1. RuCoAl in Cmcm: DFT (PBEsol) magnetization M 0.64 μB per atom
2. NiCuO4 in Imma, (110) surface, 7.9 Å film: DFT (PBEsol) magnetization M 0.10 μB per atom